r2SCAN gives a substitutional Pb impurity at the La site in La2NiO4 (#64) (with 12.5% lead) (remark: doubtful) a net spin moment of the cell of 7 μB and a largest spin moment on one atom of 1.493 μB. MS2 gives a nanosheet of I4LiSc (#12) (layer number N = 1) (remark: doubtful) an electron effective mass of 0.84 electron masses. r2SCAN gives a thin film exposing the (10-10) face of BaSr (around 11 angstroms thick, outermost barium swapped out for cesium) a work function of 2.13 eV. r2SCAN+D3(BJ) predicts that CuMgO2 (#123) has a density of states within about 0.4 eV of the Fermi level of 0.343 states/eV per atom. r2SCAN+rVV10 predicts that a substitutional Zr impurity at the Y site in B4Y (#127) (1/8 substitution) has a substitution energy of 1.09 eV. r2SCAN gives the (010) surface of O7Ti2V2 (#12) (thickness t = 4.3 Å) a magnetic moment of 0.36 μB per atom. PBEsol+DMFT gives Rh substituting for Co in Zr4CoP (P4/mcc) (1 in 4) a largest lasting moment of a d shell in the paramagnet of 0.141 μB and a largest instantaneous moment of a d shell of 1.456 μB. r2SCAN predicts that a neutral O interstitial in V (Pm-3n) (32-atom cell) has a largest shift of a host atom of 0.231 Å. SevenNet-0 (machine-learned potential) gives GeHf6Sn2 (#189) a volume of 21.5 Å³ per atom. HSE06 gives the (110) surface of AlCoCuIr (#216) (thickness t = 8.2 Å) a magnetic moment of 0.48 μB per atom. optB88-vdW gives FeLiO6Pb2 (#146) a density of states within about 0.4 eV of the Fermi level of 0.321 states/eV per atom, a spin polarisation near the Fermi level of -71.62 % and a largest spin moment on one atom of 1.288 μB. HSE12s gives the (100) surface of GaNb6Pt (#139) (thickness t = 11.9 Å) (remark: doubtful: it includes the strain energy of another functional's geometry) a surface energy of 2.23 J/m². LDA gives Nb substituting for Ru in RuO2 (Pa-3) (1 in 8) a density of states within about 0.4 eV of the Fermi level of 0.591 states/eV per atom. HSE06 gives Mg8PSe7 (#74) (mid pair) a shortest distance between the two P atoms of 5.144 Å. PBEsol predicts that Mn substituting for Co (site 3 of 3) in Co5CuAl6 (Cmmm) (5% Mn) has a density of states within about 0.4 eV of the Fermi level of 0.568 states/eV per atom, a spin polarisation near the Fermi level of 2.60 % and a largest spin moment on one atom of 0.096 μB. HSE12s gives V substituting for Cr in ScCrO4 (Cmcm) (1 in 6) a net spin moment of the cell of 5 μB and a largest spin moment on one atom of 0.915 μB. r2SCAN gives the (110) surface of MnPdAl2 (P4/mmm) (4.0 Å film) a magnetic moment of 0.87 μB per atom. r2SCAN gives Si substituting for C (site 3 of 3) in Ti8C5 (R-3m) (1 in 10) a lattice constant a of 6.212 Å, a lattice constant c of 14.94 Å, a mean distance from the doped site to its 6 nearest neighbours of 2.315 Å and a change in volume per atom of 3.818 %. HSE06 predicts that the (100) surface of AsNSr2Zn (#11) (thickness t = 6.5 Å) has a computed smallest direct gap of 0.908 eV. r2SCAN gives the (11-20) surface of AlBaSrZn (#160) (thickness t = 6.7 Å) a mean distance to the nearest neighbour of 2.937 Å, a distance between the film's outermost nuclei of 4.902 Å and a shortest distance between two atoms of 2.501 Å. PBEsol predicts that a substitutional Cd impurity at the Ge site in GeNiPd (#129) (1/8 substitution) has a density of states within about 0.4 eV of the Fermi level of 0.279 states/eV per atom. r2SCAN+rVV10 predicts that Sc7NiCl12 (R-3) has a largest spin moment on one atom of 0.531 μB. PBEsol gives the (110) surface of Ag4CuIn (#123) (thickness t = 4.2 Å) (remark: doubtful) a density of states within about 0.2 eV of the Fermi level of 0.478 states/eV per atom. PBEsol predicts that CsCl-type MnNi has a density of states within about 0.4 eV of the Fermi level of 0.798 states/eV per atom, a spin polarisation near the Fermi level of -41.67 % and a largest spin moment on one atom of 3.432 μB.